Q: What does r²SCAN give for Ba4Cu2Au (space group C2/m)?
A: The average distance from Au to its 6 nearest neighbors is 3.114 Å and the average distance from Cu to its 6 nearest neighbors is 3.164 Å.